- Pr7Ni3 in P63mc: DFT-r2SCAN ⟨V_Bader⟩(Pr) 28.4 Å^3, ⟨V_Bader⟩(Ni) 26.2 Å^3
- monoclinic Br6MgPb2 in #12: r2SCAN+rVV10 energy above the hull (EAH) 27 meV/atom, energy of cohesion 3.13 eV per atom, density 5.70 g/cm^3, formation energy per atom including spin-orbit coupling -1.183 eV per atom
- hexagonal Ga2Mg3PtY3 in #189: DFT-r2SCAN PDOS(E_F) of yttrium 4d orbitals per eV per atom of Y 0.89, PDOS(E_F) of platinum 5d orbitals per eV per atom of Pt 0.14, PDOS(E_F) of gallium 4s orbitals per eV per atom of Ga 0.011, PDOS(E_F) of gallium 4p orbitals per eV per atom of Ga 0.52
- triclinic I6PuRb2 in #2: r2SCAN+rVV10 4p orbital population per Rb atom (occupied states) 6.0, rubidium 4p band centre (filled states only, valence band top at zero) -10.16 eV, 6d orbital population per Pu atom (occupied states) 2.5, 5f orbital population per Pu atom (occupied states) 5.1, plutonium 5f band centre (filled states only, valence band top at zero) -1.24 eV, 5p orbital population per I atom (occupied states) 5.3
- orthorhombic Al10CaFe2 in #63: DFT-r2SCAN nearest-neighbour bond length d(Fe–Al) 2.51 Å, nearest-neighbour spacing d(Al–Al) 2.55 Å, nearest-neighbour bond length d(Ca–Al) 3.09 Å
- Tb2Te3 in Fddd: r2SCAN+rVV10 density-of-states mass of conduction electrons 0.88 m_0, 300 K effective density of conduction-band states N_C 2.1e+19 cm^-3, energy separation between the two lowest conduction bands 0.00 eV, hole eff. mass 0.48 m_0, valence band DOS mass 0.84 m_0, effective density of states in the valence band at 300 K 1.9e+19 cm^-3
- monoclinic Ga4In3Zn2 in #12: DFT-r2SCAN ε″ (interband, 0.5 eV) 192, ε″ (interband, 0.75 eV) 126, ε″ (interband, 1 eV) 95, ε″ (interband, 1.25 eV) 64, ε″ (interband, 1.5 eV) 42, ε″ (interband, 2 eV) 20
- triclinic I6Rb2TiTl in #2: r2SCAN+U+rVV10 energy above the hull (EAH) 24 meV/atom, density 4.59 g/cm^3, formation energy per atom including spin-orbit coupling -1.151 eV per atom